Simulation summary

| Formula | Symmetry | Case | Theory | Result |
|---|---|---|---|---|
| Ag2Bi2ZrO4Se2 | I4/mmm | -1.5% biaxial strain in the (001) plane | mBJ | directionally averaged hole effective mass (harmonic mean) 0.626 m0 |
| Ti4FeCu3 | P4/mmm | - | DFT-PBEsol | polycrystalline shear wave velocity 2.391 km/s; Debye temperature ΘD from the average sound velocity 337.0 K |
| ZrNb2WSe8 | Pmm2 | - | r2SCAN+D3(BJ) | volume per atom 22.5 Å³ per atom |
| C5N4 | R3c | at 3 GPa | GLLB-SC | CBM effective mass 1.93 m0 |
| AgCuIn2 | P-6m2 | - | DFT-PBEsol | density of states within about 0.2 eV of the Fermi energy 0.326 states/eV per atom |
| NiN4H6O4 | C2/m | - | r2SCAN+rVV10 | E_onset (α = 10 μm⁻¹) 2.942 eV; power reflection coefficient at 589 nm 12.49 %; index of refraction at 589 nm 2.093; extinction coefficient at 589 nm 0.022; index of refraction at 193 nm 0.754; extinction coefficient at 193 nm 0.985 |
| CdMg5S6 | P3m1 | - | DFT-PBEsol | elastic constant C33 95.14 GPa; elastic constant C44 15.66 GPa; Poisson's ratio (Hill) 0.361; vL (polycrystal) 5.673 km/s; polycrystalline shear wave velocity 2.645 km/s; Debye temperature ΘD from the average sound velocity 312.2 K |
| CuSbAs2 | I-42d | +1.5% biaxial strain in the (001) plane | DFT (r2SCAN) | volume per atom 24.5 Å³ per atom |